DFT results

compound & symmetry & functional & remark & formation energy [eV/atom] & lab value \\
\hline
Sc$_2$BiLaO$_6$ & Imm2 & SevenNet-0+D3(BJ) (machine-learned potential) & - & -3.06 & - \\
tetragonal Ag$_4$SnSb & P4/mmm, #123 & HSE & - & 0.05 & - \\
tetragonal LaSiAl$_3$ & I4mm, #107 & r²SCAN+SOC & - & -0.40 & - \\
tetragonal W$_5$Al & P4/mmm, #123 & DFT-LDA & doubtful: it includes the strain energy of another functional's geometry & 0.10 & - \\
tetragonal NbV$_2$Pd$_3$ & P4/mmm, #123 & rVV10 & - & -0.19 & - \\
triclinic Mg$_5$ZnS$_2$Se$_2$Te$_2$ & P1, #1 & DFT-LDA & doubtful: it includes the strain energy of another functional's geometry & -1.06 & - \\
trigonal KNaZn$_2$P$_2$ & P$\bar{3}$m1, #164 & r²SCAN & - & -0.57 & - \\
monoclinic YBiO$_4$ & C2/c, #15 & r²SCAN+rVV10 & - & -2.28 & - \\
orthorhombic GaAl$_3$P$_3$As & Pmm2, #25 & PET-OMat-S (machine-learned potential) & - & -0.53 & - \\
rhombohedral Na$_2$SnGeBr$_6$ & R3, #146 & DFT-LDA & - & -1.27 & - \\
hexagonal CdHgSeTe & P$\bar{6}$m2, #187 & HSE & doubtful: it includes the strain energy of another functional's geometry & -0.37 & - \\
tetragonal CdPb$_2$SeTe$_2$ & I$\bar{4}$m2, #119 & HSE & - & -0.39 & - \\
orthorhombic WGa$_3$ & Pmm2, #25 & BEEF-vdW & - & 0.16 & - \\
hexagonal Mg$_3$RhAl$_3$Si$_2$ & P$\bar{6}$2m, #189 & r²SCAN & - & -0.36 & - \\
NaCl-type RaSe & - & PET-MAD-S 1.6+D3(BJ) (machine-learned potential) & - & -2.13 & - \\
orthorhombic MgCuZn$_2$ & Cmmm, #65 & BEEF-vdW & - & -0.07 & - \\
monoclinic CsGaSe$_2$ & C2/c, #15 & GGA-PBEsol & - & -0.97 & - \\
rhombohedral K$_4$AgCl$_5$ & R$\bar{3}$m, #166 & r²SCAN & - & -1.90 & - \\
tetragonal TiPtPd$_2$ & P4/mmm, #123 & HSE & doubtful: it includes the strain energy of another functional's geometry & -0.87 & - \\
TiSb2Rh9 & P-3m1 & r²SCAN & - & -0.40 & - \\
La2InGe & P4/mmm & WC & - & -0.62 & - \\
trigonal RbLiZrF$_6$ & P312, #149 & HSE & - & -3.56 & - \\
monoclinic Ba$_4$SiGeS$_4$Se$_4$ & Pm, #6 & GGA-PBEsol & - & -1.54 & - \\
tetragonal RuPdNi$_2$Si$_8$ & P4/mmm, #123 & PET-OMat-S (machine-learned potential) & - & -0.34 & - \\
cubic Ir$_2$CuPt & Fm$\bar{3}$m, #225 & GGA-PBEsol & - & 0.35 & - \\
rhombohedral ZnSnCl$_6$ & R$\bar{3}$, #148 & HSE & - & -1.00 & - \\
vacancy-ordered double perovskite Rb2WCl6 & Fm-3m & r²SCAN & - & -1.58 & formation enthalpy = -1429 kJ/mol (single crystal, 298 K) \\
cubic Mg$_3$PBr$_3$ & Pm$\bar{3}$m, #221 & HSE & - & -1.25 & - \\
tetragonal TaTi$_2$Al$_4$ & I4/mmm, #139 & r²SCAN & - & -0.31 & - \\
Ti2Pt2S6TeSe & Cm & MS1 & doubtful: it includes the strain energy of another functional's geometry & -0.79 & - \\
hexagonal ZrRhPt & P6$_3$/mmc, #194 & r²SCAN & - & -0.96 & - \\
tetragonal MoRu$_3$Cu$_2$ & P4/mmm, #123 & r²SCAN & - & 0.30 & - \\